Computed values

According to r²SCAN+rVV10, one Kr atom in amorphous SiO2 (OH/Si = 1/6, modeled as Si36O75H6) (lowest-energy interstitial site of one cell, centre 3.53 Å from the nearest pristine host atom, shortest contact with the host Kr···O 3.55 Å, static configuration) (remark: the glass is a bond-switching model) has a highest harmonic vibrational wavenumber of the guest in the rigid glass of 40 cm-1, an ω_harm of the guest (2nd highest mode, fixed host) of 30 cm-1 and a 3rd highest harmonic vibrational wavenumber of the guest in the rigid glass of 20 cm-1.